Simulation summary

## CaB2SiO6 (R-3), S substituting for O, 4.17% S
r2SCAN meta-GGA results
unit-cell parameter a: 4.667 angstrom
lattice parameter c: 15.65 angstrom
d_avg (doped site to nearest atom): 1.780 angstrom
lattice volume change on a per-atom basis: 4.025 %

## GaIn₂P₃ (Pmm2, No. 25)
DFT (PBEsol) results
calculated maximum gap around the Fermi energy: 0.764 eV
calculated ε(lowest unoccupied) − ε(highest occupied): 0.764 eV

## NiSbAs (Pmn21), (010) surface, 9.8 Å film
DFT (PBEsol) results
remark: doubtful
electron work function: 4.50 eV

## PtNiRu₆W₄ (P1, No. 1)
r2SCAN meta-GGA results
formation energy from the elements: 0.11 eV atom⁻¹

## AlGaNi₁₄ (P4/mmm, No. 123), Va(Ni)⁰ center (site 4 of 5), 32-atom host supercell
r2SCAN meta-GGA results
mean outward NN displacement Δr around the defect: -0.028 angstrom
greatest distance moved by any host atom: 0.033 angstrom

## InPd₅Sc₆ (C2/m, No. 12), Va(Sc)⁰ center (next to 1 In, 7 Pd and 6 Sc), 24 atoms per supercell, pure elements as reference
r2SCAN meta-GGA results
formation enthalpy: 1.61 eV

## InKSbH (R3m, No. 160), (112̄0) surface, film 9.1 angstroms in thickness
HSE06 hybrid DFT results
CBM depth below vacuum: 2.62 eV

## SnCu₂Tl₂Se₄ (Fmm2, No. 42), (110) surface, film 16.0 angstroms in thickness
HSE06 hybrid DFT results
remark: doubtful: the cells may differ in a second way, such as a distortion that only some of them made, so their differences needn't come from the stated change
calculated E_g (direct): 1.511 eV

## ZrTe, nanosheet
r2SCAN meta-GGA results
unit-cell parameter a: 3.785 angstrom
thickness d from the bottommost to the topmost atom: 4.311 angstrom

## Mn₂Ge (I4/mmm, No. 139)
HSE06 hybrid DFT results
calculated electronic band gap: 0.00 eV

## TiZnIn2 (P4/mmm), Mn substituting for Ti, 25% Mn
PBEsol+DMFT results
largest screened d-shell local moment in the paramagnetic phase: 3.419 μB
largest instantaneous d-shell magnetic moment: 3.565 μB

## PbSnLiCl₅ (P1, No. 1)
DFT (PBEsol) results
unit-cell parameter a: 5.638 angstrom
b-axis length: 6.659 angstrom
lattice parameter c: 6.934 angstrom
ρ_calc: 3.800 g cm⁻³
average nearest-neighbour interatomic distance: 2.563 angstrom
average nearest-neighbor distance around Sn (CN = 6): 2.837 angstrom